* Cd2SeS [Pmn21]: PBEsol ρ 5.268 g/cm3, mean nearest-neighbour (NN) spacing 2.551 Å, a 4.214 Å, b lattice parameter 7.314 Å, unit-cell parameter c 6.870 Å, average distance between Cd and its 4 nearest neighbours 2.582 Å
* CdSnCl4 [C2/m], sheet, 1 layer: rev-vdW-DF2 calculated direct band gap 3.373 eV
* Al4P2S3 [P-6m2]: PET-OMAD-S (machine-learned potential) volume per atom 18.6 A^3/atom
* TiCu2Al (110) [P4mm], 6.2 Å film: r²SCAN surface energy per unit area 1.72 J/m2
* A-type La2O3, neutral vacancy on the O sublattice (VO) (4-fold site), 30-atom cell, La-rich: PBEsol E_f 0.81 eV
* HfSTe [P3m1], nanosheet, 1 layer: PBE+D3(BJ) density of states within about 0.2 eV of the Fermi energy 0.226 states/eV per atom
* Pb5S3SeTe (11-20) [R3m], 4.3 Å film: PBE valence band maximum below the vacuum level 4.72 eV
* Cd2MgZnS3Te [Pm], neutral Cd-on-Zn antisite, 32-atom cell, from the pure elements: PBE+D3 (remark: doubtful: it includes the strain energy of another functional's geometry) E_f 0.37 eV